First-principles data

gas-phase reaction HfCpCl3 + Si(OOH)(OSiH3)3 → Hf(OOSi(OSiH3)3)CpCl2 + HCl, second reactant: a molecular model of a hydroperoxide; surface modeled: silica
functional: transition-state theory with Eckart tunneling on ωB97M-V//ωB97X-D3(BJ)
remark: not checked against measurements; another of the model's groups binds in the highest saddle, which may lie too low; overstated, as the saddle lies below the reactants
log10 of the reaction probability per collision (100 °C, high-pressure limit): -6.2
log10 of the reaction probability per collision (200 °C, high-pressure limit): -6.7
log10 of the reaction probability per collision (300 °C, high-pressure limit): -7.0
log10 of the reaction probability per collision (400 °C, high-pressure limit): -7.2

Mo((CH3)3CN)2Cl adsorbed on Mo(110)
functional: rev-vdW-DF2
remark: some starts fell apart, so it may be short-lived
shortest bond from adsorbate Mo to surface Mo: 2.54 Å
shortest bond from adsorbate N to surface Mo: 2.02 Å
shortest bond from adsorbate Cl to surface Mo: 2.61 Å
longest C-C bond length within the adsorbate: 1.54 Å
longest Mo-N bond length within the adsorbate: 2.10 Å
longest C-N bond length within the adsorbate: 1.50 Å